Calculated properties

According to PET-MAD-S 1.6+D3(BJ) (machine-learned potential), SnGe2S3Se3 (P31m) has a volume per atom of 22.3 Å³/atom.
At the PBEsol level, ordered Cs2HgTe0.5S1.5 (Pm, monoclinic) shows a volume per atom of 38.7 Å³/atom.